Simulation summary

| Crystal | Symmetry | Functional | Result | observed |
|---|---|---|---|---|
| rutile F2Fe | P42/mnm | DFT (r2SCAN) | ρ 4.33 g/cm3; decomposition energy ΔE_d (compound minus competing phases) -39 meV atom⁻¹; cohesive energy per atom 4.51 eV atom⁻¹ | density 4.28 g/cm³ (rutile), cohesive energy 4.29 eV per atom (heats of formation) |
| cubic NiS2 | Fd-3m | r²SCAN+rVV10 | ρ 4.01 g/cm3; decomposition energy ΔE_d (compound minus competing phases) 122 meV atom⁻¹; cohesive energy per atom 4.02 eV atom⁻¹; electronic density of states at the Fermi level N(E_F) 0.18 per eV per atom | NiS2 (vaesite, pyrite type, Pa-3): density 4.45 g/cm³ (X-ray density from cell) |
| Au2HfAl | Fm-3m | r²SCAN+rVV10 | ρ 14.17 g/cm3; decomposition energy ΔE_d (compound minus competing phases) 44 meV atom⁻¹; cohesive energy per atom 5.04 eV atom⁻¹; electronic density of states at the Fermi level N(E_F) 0.26 per eV per atom | - |
| tetragonal Cu5Se3Tl | P42/mnm | DFT (r2SCAN) | ρ 7.74 g/cm3; decomposition energy ΔE_d (compound minus competing phases) 33 meV atom⁻¹; cohesive energy per atom 3.43 eV atom⁻¹ | - |
| KMgCl3 | P63/mmc | r²SCAN+rVV10 | ρ 2.27 g/cm3; cohesive energy per atom 3.59 eV atom⁻¹ | KMgCl3 (phase not stated): density 2.2 g/cm³ |
| ScCu2Si2 | I4/mmm | DFT (r2SCAN) | ρ 5.23 g/cm3; cohesive energy per atom 4.76 eV atom⁻¹; electronic density of states at the Fermi level N(E_F) 0.202 per eV per atom | - |
| B2 VRu | Pm-3m | r²SCAN+rVV10 | ρ 9.46 g/cm3; cohesive energy per atom 6.12 eV atom⁻¹; electronic density of states at the Fermi level N(E_F) 0.97 per eV per atom | - |
| olivine-type Al2BeO4 | - | DFT (r2SCAN) | ρ 3.71 g/cm3; decomposition energy ΔE_d (compound minus competing phases) -19 meV atom⁻¹; cohesive energy per atom 6.42 eV atom⁻¹ | density 3.72 g/cm³ (olivine, 298 K, X-ray) |
| hexagonal Ba2NiSi | P-6m2 | DFT (r2SCAN) | ρ 5.03 g/cm3; cohesive energy per atom 3.66 eV atom⁻¹; electronic density of states at the Fermi level N(E_F) 0.741 per eV per atom | - |
| LaN | Imm2 | DFT (r2SCAN) | ρ 6.76 g/cm3; cohesive energy per atom 5.89 eV atom⁻¹ | LaN (Fm-3m): cohesive energy 289 kcal/mol (six-coordinate structure); LaN (cubic, Fm-3m): density 6.9 g/cm³ (theoretical) |
| hexagonal Pt2ScSn | P63/mmc | DFT (r2SCAN) | ρ 12.33 g/cm3; decomposition energy ΔE_d (compound minus competing phases) 15 meV atom⁻¹; cohesive energy per atom 5.67 eV atom⁻¹; electronic density of states at the Fermi level N(E_F) 0.40 per eV per atom | - |
| tetragonal CsIr2Sb2 | I4/mmm | DFT (r2SCAN) | ρ 9.01 g/cm3; cohesive energy per atom 4.40 eV atom⁻¹; electronic density of states at the Fermi level N(E_F) 0.28 per eV per atom | - |
| triclinic NbO3Rb | - | r²SCAN+rVV10 | ρ 4.21 g/cm3; decomposition energy ΔE_d (compound minus competing phases) 20 meV atom⁻¹; cohesive energy per atom 5.97 eV atom⁻¹ | - |
| orthorhombic AsCaIO2 | Cmcm | DFT (r2SCAN) | ρ 4.77 g/cm3; cohesive energy per atom 4.24 eV atom⁻¹ | - |
| orthorhombic AsSZr | Immm | DFT (r2SCAN) | ρ 5.67 g/cm3; decomposition energy ΔE_d (compound minus competing phases) -39 meV atom⁻¹; cohesive energy per atom 5.25 eV atom⁻¹; electronic density of states at the Fermi level N(E_F) 0.20 per eV per atom | - |
| Eu2Ni3Sb4 | P-4m2 | DFT (r2SCAN) | ρ 8.01 g/cm3; decomposition energy ΔE_d (compound minus competing phases) 16 meV atom⁻¹; cohesive energy per atom 3.81 eV atom⁻¹; electronic density of states at the Fermi level N(E_F) 0.60 per eV per atom | - |
| tetragonal As2CsIr2 | I4/mmm | r²SCAN+rVV10 | ρ 9.41 g/cm3; cohesive energy per atom 4.97 eV atom⁻¹; electronic density of states at the Fermi level N(E_F) 0.25 per eV per atom | - |
| hexagonal Ge6Nb7Ti3 | P-62m | DFT (r2SCAN) | ρ 7.58 g/cm3; cohesive energy per atom 5.70 eV atom⁻¹; electronic density of states at the Fermi level N(E_F) 0.58 per eV per atom | - |
| Li3ZnGaS4 | Pc | DFT (r2SCAN) | ρ 2.89 g/cm3; decomposition energy ΔE_d (compound minus competing phases) 44 meV atom⁻¹; cohesive energy per atom 3.53 eV atom⁻¹ | - |
| cubic ScW2 | Fd-3m | DFT (r2SCAN) | ρ 12.42 g/cm3; decomposition energy ΔE_d (compound minus competing phases) 86 meV atom⁻¹; cohesive energy per atom 6.57 eV atom⁻¹; electronic density of states at the Fermi level N(E_F) 1.03 per eV per atom | - |
| tetragonal SeVZr | I4/mmm | r²SCAN+rVV10 | ρ 7.43 g/cm3; cohesive energy per atom 5.34 eV atom⁻¹; electronic density of states at the Fermi level N(E_F) 0.621 per eV per atom | - |
| monoclinic BeCa2F6 | C2/c | r²SCAN+rVV10 | ρ 3.28 g/cm3; decomposition energy ΔE_d (compound minus competing phases) 18 meV atom⁻¹; cohesive energy per atom 5.55 eV atom⁻¹ | - |
| monoclinic Cl2Cr | C2/m | r²SCAN+rVV10 | ρ 3.03 g/cm3; decomposition energy ΔE_d (compound minus competing phases) -30 meV atom⁻¹; cohesive energy per atom 3.57 eV atom⁻¹ | Cl2Cr (Pnnm): density 2878 kg/m³, or 2.878 g/cm³ (298 K), cohesive energy 3.58 eV per atom (heats of formation) |
| tetragonal LiRu4Sb2Sc | P4/mmm | DFT (r2SCAN) | ρ 9.55 g/cm3; decomposition energy ΔE_d (compound minus competing phases) 101 meV atom⁻¹; cohesive energy per atom 4.86 eV atom⁻¹; electronic density of states at the Fermi level N(E_F) 0.44 per eV per atom | - |